Calculated properties

TiTaSi (space group Fmmm) by a learned potential, harmonic, on a structure that the potential relaxed and DFT didn't → lowest optical phonon at Γ (negative if imaginary) by a learned potential 122 cm⁻¹, highest phonon at Γ without the LO shift by a learned potential 445 cm⁻¹, lowest phonon among the waves that double the cell (negative if imaginary) by a learned potential 68 cm⁻¹, most imaginary phonon (negative, or 0 if there is none) by a learned potential 0 cm⁻¹, top of the phonon spectrum by a learned potential 449 cm⁻¹, mean phonon frequency by a learned potential 243 cm⁻¹
NaSn4S8 (space group C2/m) by a learned potential, harmonic, on a structure that the potential relaxed and DFT didn't → lowest optical phonon at Γ (negative if imaginary) by a learned potential 67 cm⁻¹, highest phonon at Γ without the LO shift by a learned potential 337 cm⁻¹, lowest phonon among the waves that double the cell (negative if imaginary) by a learned potential 19 cm⁻¹, top of the phonon spectrum by a learned potential 351 cm⁻¹
pyrochlore Lu2V2O7 by a learned potential, harmonic, on a structure that the potential relaxed and DFT didn't → lowest optical phonon at Γ (negative if imaginary) by a learned potential -54 cm⁻¹, highest phonon at Γ without the LO shift by a learned potential 788 cm⁻¹, lowest phonon among the waves that double the cell (negative if imaginary) by a learned potential -54 cm⁻¹, most imaginary phonon (negative, or 0 if there is none) by a learned potential -54 cm⁻¹, top of the phonon spectrum by a learned potential 809 cm⁻¹
Ni2Ga (space group P63/mmc) by a learned potential, harmonic, on a structure that the potential relaxed and DFT didn't → lowest optical phonon at Γ (negative if imaginary) by a learned potential -54 cm⁻¹, highest phonon at Γ without the LO shift by a learned potential 288 cm⁻¹, lowest phonon among the waves that double the cell (negative if imaginary) by a learned potential -45 cm⁻¹, most imaginary phonon (negative, or 0 if there is none) by a learned potential -54 cm⁻¹, top of the phonon spectrum by a learned potential 309 cm⁻¹